Calculated properties

The In_{Zn} defect in cubic ZnSe (charge state +1) was studied in r2SCAN meta-GGA, where its isotropic on-site force constant of In equals 9.3 eV/Å².